Simulation summary

La2YScO6 [R3] by WC -> hole mass (harmonic mean over directions) 1.542 m_e, energy of mixing from LaScO3 and LaYO3 in the R-3 structure 6.067 meV/atom